Computed values

We ran DFT (r2SCAN) on a (1 -1 0) slab of triclinic Ba16AgHf3O24 (P-1) and found that its ionisation energy is 3.49 eV.

When a (0 0 1) slab of monoclinic thorium pyrophosphate (P21) is calculated with DFT (r2SCAN), the ionisation energy is 7.89 eV.

We ran r²SCAN+rVV10 on a (1 0 0) slab of tetragonal InAlP2 (P41212) and found that its ionisation energy is 5.80 eV.

When a (0001) slab of hexagonal gallium telluride is calculated with r²SCAN+rVV10, the ionisation energy is 5.15 eV. Experimentally, GaTe (C2/m) has an ionisation energy of 4.95 eV.

When a (1 0 2) slab of tetragonal ZnBe3Te4 (I-42m) is calculated with r²SCAN+rVV10, the ionisation energy is 5.50 eV.

We ran DFT (r2SCAN) on a (0 0 1) slab of orthorhombic silver antimonate (Cmce) and found that its ionisation energy is 5.78 eV.

We ran DFT (r2SCAN) on a (1 1 0) slab of cubic antiperovskite Ca3SiO and found that its ionisation energy is 1.80 eV.

We ran DFT (r2SCAN) on a (1 1 1) slab of monoclinic CaGa4O7 (C2/c) and found that its ionisation energy is 6.32 eV.